DFT results

Within r²SCAN+U, Ca2Fe2O5 (Pnma) is found to have an energy of formation of -2.5 eV/atom. In the lab, it shows a formation enthalpy of -511.3 kcal/mol (298 K). Within r²SCAN+rVV10, Bi₂GeMg (P2/m) is found to have an energy of formation of 0.0 eV/atom. F₆NbY (P-1) was studied in r²SCAN, where its energy of formation equals -3.7 eV/atom. Within r²SCAN, AlSi₆ (P-3m1) is found to have an energy of formation of 0.1 eV/atom. Within r²SCAN, CuMnPt (Pmm2) is found to have an energy of formation of -0.5 eV/atom. Hf₂O₆Te (I4/mmm) was studied in r²SCAN+rVV10, where its energy of formation equals -2.8 eV/atom. B₂CuTa₂ (Cmmm) was studied in r²SCAN, where its energy of formation equals -0.6 eV/atom. ilmenite AgBiO₃ was studied in r²SCAN+rVV10, where its energy of formation equals -0.7 eV/atom. Within r²SCAN+rVV10, P₅Ti₂V₃ (R-3m) is found to have an energy of formation of -1.1 eV/atom. Within r²SCAN+rVV10, HfRu₂Se₆ (Pnnm) is found to have an energy of formation of -0.7 eV/atom. Within r²SCAN, Al₃N₄Y (Cmc2₁) is found to have an energy of formation of -1.7 eV/atom. O₄TaTc (I4₁md) was studied in r²SCAN, where its energy of formation equals -2.4 eV/atom. O₅SbW (P1) was studied in r²SCAN+rVV10, where its energy of formation equals -1.9 eV/atom. Cl₄CrO₂W (C2/m) was studied in r²SCAN+U+rVV10, where its energy of formation equals -1.6 eV/atom. Ba2MoN2 (I4/m) was studied in r²SCAN, where its energy of formation equals -0.6 eV/atom. Within r²SCAN, OSe₄SnSr₃ (Pca2₁) is found to have an energy of formation of -1.9 eV/atom.